r²SCAN+rVV10 gives Se<sub>4</sub>TaZr [P2/m] a worst-axis ρ<sub>0λ</sub> of 205 ×10⁻¹⁶ Ω m².
r2SCAN predicts that Al<sub>9</sub>Ca<sub>2</sub>Pd<sub>3</sub> [C2/c] has a worst-axis ρ<sub>0λ</sub> of 67.5 ×10⁻¹⁶ Ω m².
r2SCAN predicts that PtSi<sub>2</sub>Y [Immm] has a worst-axis ρ<sub>0λ</sub> of 50.5 ×10⁻¹⁶ Ω m².
r2SCAN gives BiLaPd<sub>2</sub>Sn [P4/nmm] a worst-axis ρ<sub>0λ</sub> of 25.3 ×10⁻¹⁶ Ω m².
r2SCAN predicts that AgFeLa<sub>4</sub> [C2/c] has a worst-axis ρ<sub>0λ</sub> of 37.3 ×10⁻¹⁶ Ω m² and a spin polarization P of the electric current of 15 %.
r2SCAN predicts that Au<sub>2</sub>BiP<sub>2</sub> [Cmcm] has a worst-axis ρ<sub>0λ</sub> of 19.9 ×10⁻¹⁶ Ω m².
r2SCAN gives Ga<sub>3</sub>La<sub>2</sub>Pt<sub>5</sub> [Ibam] a worst-axis ρ<sub>0λ</sub> of 29.3 ×10⁻¹⁶ Ω m².
r2SCAN gives ordered Ca<sub>3</sub>Ga<sub>0.5</sub>Al<sub>0.5</sub> [I4/mmm] a worst-axis ρ<sub>0λ</sub> of 19.9 ×10⁻¹⁶ Ω m².
r2SCAN predicts that Al<sub>3</sub>IrNiRhZr<sub>3</sub> [P-6] has a worst-axis ρ<sub>0λ</sub> of 58.1 ×10⁻¹⁶ Ω m².
r2SCAN predicts that As<sub>3</sub>W<sub>2</sub> [C2/m] has a worst-axis ρ<sub>0λ</sub> of 37.0 ×10⁻¹⁶ Ω m².
r2SCAN predicts that BiIn<sub>2</sub>Mg<sub>4</sub> [Cmcm] has a worst-axis ρ<sub>0λ</sub> of 28.1 ×10⁻¹⁶ Ω m².
r2SCAN gives Ta3SiS6 [P63/mcm] a worst-axis ρ<sub>0λ</sub> of 155 ×10⁻¹⁶ Ω m².
r2SCAN predicts that Ac4Rh3 [C2/m] has a worst-axis ρ<sub>0λ</sub> of 27.8 ×10⁻¹⁶ Ω m².
r2SCAN predicts that AuRhSc<sub>2</sub> [P4/mmm] has a worst-axis ρ<sub>0λ</sub> of 12.4 ×10⁻¹⁶ Ω m².
r2SCAN gives BaZn<sub>4</sub> [I4/mmm] a worst-axis ρ<sub>0λ</sub> of 17.9 ×10⁻¹⁶ Ω m².
r2SCAN predicts that CuPt<sub>2</sub>Zn<sub>5</sub> [I4/mmm] has a worst-axis ρ<sub>0λ</sub> of 10.7 ×10⁻¹⁶ Ω m².